| Formula | Space group | Method | Remark | Result |
|---|---|---|---|---|
| FeCr2O6 | P42/mnm | r²SCAN+U | - | volumetric mass density 4.85 g/cm³; D(E_F) 0.39 per eV per atom |
| PbFCl-type BaBrF | - | an optimally tuned hybrid (PBE-based) | - | optimally tuned α_SR 46.7 %; mean-square spread of the Wannier orbital chosen for optimal tuning 3.11 Å² |
| Mg5Ni2O6(OH)2 | I4/mmm | r²SCAN+U+rVV10 | - | volumetric mass density 4.14 g/cm³; energy above the convex hull of competing phases 92 meV per atom |
| CsYMgF6 | Imma | DFT (r2SCAN) | - | magnetization M 0.00 Bohr magnetons per atom |
| Pd2Si | P-62m | DFT-PBE | - | B_0 178 GPa |
| CdGeN2 | Pna21 | DFT (r2SCAN) | - | negative of the reaction energy for O2 uptake 5.26 eV per molecule; first-step O2 uptake by mass 15.0 % |
| NaIrO3 | Cmcm | DFT (r2SCAN) | - | maximum spin polarization of the current over all directions 0.0 %; largest altermagnetic splitting between spin-up and spin-down bands 0.00 eV; avg. altermagnetic splitting ΔE_avg 0.000 eV |
| Eu2Hf2O7 | P-4m2 | DFT (r2SCAN) | the magnetic order is undecided | magnetization M 1.09 Bohr magnetons per atom |
| Li2C2O4 | P21/c | DFT (r2SCAN) | - | volumetric mass density 2.20 g/cm³; energy above the convex hull of competing phases 59 meV per atom; E_coh 5.43 eV atom⁻¹ |
| 2H-AgAlO2 | - | DFT (r2SCAN) | - | magnetization M 0.00 Bohr magnetons per atom |
| KMn2AsS | I4mm | r²SCAN+rVV10 | - | largest altermagnetic splitting between spin-up and spin-down bands 0.82 eV; avg. altermagnetic splitting ΔE_avg 0.358 eV; stabilization energy of the best altermagnetic state over the best non-altermagnetic state 3.6 meV per magnetic atom |
| Pt2CdBi | P-6m2 | the RPA on formation and cohesion (on PBEsol's orbitals) | - | formation energy E_f at the RPA level -0.26 eV atom⁻¹ |